Computed values

When PdZnF6(11-20) surface (#148) (thickness t = 12.5 Å) is calculated with HISS, the calculated Eg is 3.74 eV. When a neutral missing Cu atom in SrCuF4 (#140) (supercell of 24 atoms) is calculated with HSE06, the calculated maximum bandgap in the neighbourhood of the Fermi energy is 2.141 eV, the calculated E_LUMO − E_HOMO is 1.645 eV, the total spin moment per cell is 3 Bohr magnetons and the largest local magnetic moment (spin contribution) is 1.300 Bohr magnetons. We ran MACE-MPA-0 (machine-learned potential) on La2Pt3PdSn2(11-20) surface (#156) (thickness t = 6.9 Å) and found that its surface energy σ is 0.97 J/m^2. We ran r2SCAN on Sr3Ga2As4 (#15) and found that its enthalpy of formation is -1.06 eV per atom. We ran WC on a (010)-oriented surface of bismuth tantalate (BiTaO4) (#8) (thickness t = 5.9 Å) (remark: doubtful: it includes the strain energy of another functional's geometry) and found that its surface energy σ is 0.60 J/m^2. When a Sn atom occupying an Al lattice site in SrGa2Al (#62) (1 of 8 replaced) is calculated with r²SCAN+D3(BJ)-ATM, the density of states within about 0.4 eV of the Fermi energy is 0.259 states/eV per atom. When Mn substituting for Ru (site 3 of 3) in Ru5NiAl6 (P4/mmm) (1 in 20) is calculated with r2SCAN, the cell length a is 2.981 Å, the length of lattice vector c is 17.64 Å, the average bond length at the dopant site (14 nearest neighbors) is 2.765 Å and the relative change in volume per atom is 0.193 %. When the (100) surface of LaNiCuSi2 (P4/nmm) (8.2 Å film) is calculated with r²SCAN+rVV10, the density of states within about 0.2 eV of the Fermi energy is 0.585 states/eV per atom.